Computed values

tetragonal Fe2Pt3Ni3 (I4122, no. 98); PBEsol+DMFT; long-time d-shell moment in the paramagnet (maximum over sites): 2.710 Bohr magnetons; largest instantaneous d-shell magnetic moment: 2.896 Bohr magnetons
orthorhombic CrSbS3 (Pnma, no. 62), (001) surface, 12.5 Å film; PBEsol; E_vac − E_VBM: 4.82 eV